Simulation summary

r2SCAN gives Mg2Bi3SbO12 [Cmm2] an average bond length from Sb to its 6 closest atoms of 1.998 Å.
PBEsol predicts that Mg6SbPAs2 [Fmm2] has an average bond length from Sb to its 6 closest atoms of 2.860 Å.
PBE+D3(BJ) gives As2BiSbSeTe5 [Cm] an average bond length from Sb to its 6 closest atoms of 3.001 Å and an average bond length from As to its 6 closest atoms of 2.952 Å.